TiAlN2 (I41/amd), interstitial Cl, Cl takes a site of N and pushes that atom out, under 1 bar of Cl2, if no compound forms
functional: PBEsol on rescaled r2SCAN geometries
remark: not checked against measurements; the small cell strains the interstitial, raising its energy
log10 of the equilibrium concentration of dissolved Cl in atoms per host atom at 100 °C: -100.3
log10 of the equilibrium concentration of dissolved Cl in atoms per host atom at 400 °C: -57.6
log10 of the equilibrium concentration of dissolved Cl in atoms per host atom at 800 °C: -37.8